When Fe3C4H6S3 [C2/m] is calculated with GGA-PBEsol, the calculated E_gap is 0.00 eV.

When the (100) face of Fr4Sr3CaBi4 [Pm] is calculated with r²SCAN+rVV10, the specific surface energy is 0.40 J m⁻².

We ran r²SCAN on the (11-20) face of cadmium polonide (CdPo) [P63mc] and found that its specific surface energy is 0.18 J m⁻².

We ran r²SCAN on La8Ag35In13 [Pm] (spin-restricted) and found that its crystallographic density Dx is 8.86 g/cm^3, its cohesive energy of the solid is 3.18 eV/atom and its DOS at the Fermi level is 0.341 per eV per atom.

When SnGe [F-43m] is calculated with G0W0 from HSE06 with spin-orbit coupling, the E_inv (G0W0, negative for inverted bands) is -0.22 eV, the classification margin from one-shot GW is 0.22 eV and the lasting inversion energy E_inv at the G_0W_0 level is 0.00 eV.

When Ti4NiSi [P4/mcc] is calculated with r²SCAN, the formation enthalpy is -0.47 eV/atom.

We ran r²SCAN on Ti3Mn3C [Fd-3m] and found that its bulk modulus B is 89 GPa.

When MnWO4(SeO3) [P-3] is calculated with r²SCAN+U+rVV10, the crystallographic density Dx is 5.95 g/cm^3 and the E_hull (compound itself excluded from the hull) is 65 meV/atom.